Compound  Symmetry  Theory  Remark  Formation energy [eV per atom]
NaPbVO4  Pnma  PBE+U  -  -2.2
In3PAsBi  Imm2, No. 44  TPSS  doubtful: it includes the strain energy of another functional's geometry  0.0
Al2TiLa3O9  P4/mmm, No. 123  DFT-PBEsol  -  -3.4
TiZrBa2O6  Pmm2, No. 25  DFT-PBE  -  -3.2
Ti2N2O  Cmc21, No. 36  SevenNet-l3i5+D3(BJ) (machine-learned potential)  -  -1.8
Ti2SiGe  P-6m2, No. 187  DFT-PBEsol  -  -0.4
HgCdO2  P3m1, No. 156  RPBE  -  -0.4
GaInS3  P63/mmc, No. 194  SevenNet-0 (machine-learned potential)  -  -0.5
AlLiF4  R-3m, No. 166  DFT (LDA)  doubtful: it includes the strain energy of another functional's geometry  -3.3
FeCo4Ni3  P-4m2  DFT-PBE  -  0.0
Zn8S5Se3  P3m1, No. 156  DFT (r2SCAN)  -  -0.9
Zn2AsI  R3m, No. 160  PET-OMat-S (machine-learned potential)  doubtful: it relaxed to a cell whose proportions differ from the given one's by over 8%  -0.3